MACE-MPA-0 (machine-learned potential) gives TiTa2NbCo8 (R3m) (uniaxially strained by -1.6% along [0001]) a total energy per atom referenced to zero strain of 2.294 meV per atom and a stress along the uniaxial loading direction (positive for tension) of -3.642 GPa. AM05 gives LiLaCdSb2 (Pmmm) a θ_D from the mean sound velocity of 230.1 K. DFT-PBE gives RhCu2 (I4/mmm) a volume per atom of 13 Å³ per atom. MACE-MPA-0 (machine-learned potential) predicts that YAl2InN4 (I-4m2) has a lowest zone-center optical phonon frequency (negative if imaginary) of -325.2 cm-1. DFT-PBEsol gives ScAs2AlO6 (R3) (at a pressure of 7.5 GPa) a unit-cell edge length a of 5.394 Å, a c of 13.97 Å, a ρ of 4.498 g cm⁻³, an average nearest-neighbor distance of 1.858 Å and a Sc-site bond length averaged over the 3 nearest neighbours of 1.965 Å. HSE03 predicts that SnHfO4 (Cmmm) has a calculated bandgap of 3.5 eV. DFT (LDA) predicts that a two-dimensional structure of Ga2TeSe (ε_yy = +2%, other strain components zero, y in-plane and ⊥ shortest lattice vector) (remark: doubtful) has an ionization potential (IP) of 5.8 eV. DFT-PBEsol predicts that CuGaSeTe (Cc) has a formation enthalpy of -0.3 eV/atom. r²SCAN+rVV10 predicts that a two-dimensional structure of WReSe4 (both in-plane lattice constants changed by +3.6%) has a density of states N(E) averaged over approximately E_F ± 0.2 eV of 0.325 states/eV per atom. DFT-r2SCAN predicts that NbW2Mo (P2/m) (+1% isotropic strain within the (001) plane) has a unit-cell edge length a of 2.791 Å, a lattice parameter b of 4.581 Å, a c of 5.245 Å, a ρ of 14.02 g cm⁻³, an average nearest-neighbor distance of 2.734 Å and a smallest first-neighbour distance of molybdenum of 2.735 Å. DFT-PBEsol predicts that WMoGeSi3 (Amm2) (+1% isotropic strain within the (100) plane) has a unit-cell edge length a of 4.546 Å, a lattice parameter b of 4.607 Å, a c of 7.987 Å, a ρ of 8.669 g cm⁻³, an average nearest-neighbor distance of 2.613 Å and a smallest first-neighbour distance of silicon of 2.599 Å. DFT-PBE predicts that LaNbO4 (I4_1/a) (at a pressure of 9 GPa) has a lowest zone-center optical phonon frequency (negative if imaginary) of 78.75 cm-1. MACE-MPA-0 (machine-learned potential) predicts that Pd (R-3m) (remark: without LO-TO splitting) has a highest Γ-point phonon frequency of 174 cm-1. rigid-ion Morse (force field) gives Sr2ZrTiO6 (Fm-3m) (uniaxially strained by -2% along [001]) a volume per atom of 13 Å³ per atom. DFT-PBEsol predicts that Co2GeSi (P4/mmm) (on the lattice of Ru2GeSi) has a density of states N(E) averaged over approximately E_F ± 0.2 eV of 0.693 states/eV per atom, an average Fermi velocity of 3.011 10⁵ m/s, a spin polarization P close to the Fermi level of -45.95 %, a maximum site-projected spin moment of 0.732 Bohr magnetons, an orientationally averaged unscreened plasma frequency of 4.843 eV and a ħω_p,ab of 5.189 eV. DFT-PBEsol predicts that GeSi2N4 (Pm) (uniaxially strained by +3% along [100]) has a distance from germanium to the furthest atom in its first coordination sphere of 1.851 Å and an average strain perpendicular to the loading direction of -0.835 %.